DFT results

- HF adsorbed on Si-terminated IrSi(011) (axes b < a < c) precovered with 5.1 F per nm², 1.57 nm² cell: rev-vdW-DF2 F-H bond length within the adsorbate 0.95 Å